HSE06 predicts that AgZr2F11 (Ibam) has a theoretical Eg^dir of 2.82 eV and a theoretical band gap including spin-orbit coupling of 2.81 eV. r2SCAN predicts that Ag2CoSn3Se8 (R-3m) has a magnetic moment at the Co site of 1.25 Bohr magnetons. HSE06 gives RbBaFe2Cl8 (C2/m) a highest Fe on-site moment magnitude within atom-centered spheres of 3.75 Bohr magnetons and a highest Cl on-site moment magnitude within atom-centered spheres of 0.11 Bohr magnetons. r2SCAN predicts that LiAgCu2O2 (Ibam) has a theoretical Eg^dir of 1.25 eV.